Computed values

Pb$_{3}$MgS$_{2}$Se$_{2}$ (#160)
functional: LDA
volume: 24.7 A^3/atom

HfGeSe$_{4}$ (#88)
functional: PBEsol
density of states N(E) averaged over approximately E$_{F}$ ± 0.4 eV: 0.281 states/eV per atom
G$_{Hill}$: 26.88 GPa
VRH Young's modulus: 72.53 GPa
elastic tensor component C$_{11}$: 126.6 GPa
elastic tensor component C$_{12}$: 66.49 GPa
elastic tensor component C$_{13}$: 50.78 GPa

LiMgBN$_{2}$ (#119)
functional: r²SCAN
volume: 12.6 A^3/atom

ordered Cd$_{0.5}$Mg$_{0.5}$S$_{0.25}$Te$_{0.75}$ (#156)
functional: PBEsol
remark: without LO-TO splitting
highest optical phonon frequency at Γ: 287 cm^-1

CdHg$_{6}$Te$_{7}$ (#160)
functional: BEEF-vdW
volume: 38.2 A^3/atom

BaN$_{2}$ (#15)
functional: r²SCAN
wavenumber of the lowest-lying optical phonon at the Brillouin zone centre (negative if imaginary): 88.23 cm^-1

Mg$_{2}$ScPd (#216)
functional: rev-vdW-DF2
formation energy: -0.35 eV atom⁻¹

Li$_{2}$SiS$_{3}$ (#44)
functional: PBEsol
remark: without LO-TO splitting
highest optical phonon frequency at Γ: 591 cm^-1